Calculated properties

compound	system	functional	result
dication [Ga(C₃H₇NO₂)(OH)(H₂O)₄]²⁺ in water	octahedral, singlet, ligand bound by 1 carboxyl O, protonated at amine N; ligand, in any protonation state: β-alaninate	ωB97M-V/SMD//B3LYP-D4 with no outer waters	Wiberg bond order between gallium and the coordinated carboxyl oxygen 0.45; Wiberg bond index (WBI) between Ga and the hydroxo ligand 0.61; smallest Ga–O(water) Wiberg bond index (WBI) 0.36; max Wiberg BO for Ga–aqua bonds 0.38
[Ga(C₃H₅NO₂S)(H₂O)₃]+ in water	octahedral, singlet, ligand bound by 1 amine N, 1 carboxyl O and 1 thiol S; ligand, in any protonation state: L-cysteinate	ωB97M-V/SMD//B3LYP-D4 with no outer waters	Wiberg bond order between gallium and the coordinated carboxyl oxygen 0.41; Wiberg bond order of the Ga–N(amine) bond 0.40; Wiberg bond order from Ga to the ligand's thiol S 0.82; smallest Ga–O(water) Wiberg bond index (WBI) 0.35; max Wiberg BO for Ga–aqua bonds 0.36
dication [Ga(C₂H₃O₂)(H₂O)₅]²⁺ in water	octahedral, singlet, ligand bound by 1 carboxyl O; ligand, in any protonation state: acetate	ωB97M-V/SMD//B3LYP-D4 with no outer waters	Wiberg bond order between gallium and the coordinated carboxyl oxygen 0.50; smallest Ga–O(water) Wiberg bond index (WBI) 0.38; max Wiberg BO for Ga–aqua bonds 0.42
dication [Ga(C₂F₃O₂)(H₂O)₅]²⁺ in water	octahedral, singlet, ligand bound by 1 carboxyl O; ligand, in any protonation state: trifluoroacetate	ωB97M-V/SMD//B3LYP-D4 with no outer waters	Wiberg bond order between gallium and the coordinated carboxyl oxygen 0.46; smallest Ga–O(water) Wiberg bond index (WBI) 0.39; max Wiberg BO for Ga–aqua bonds 0.41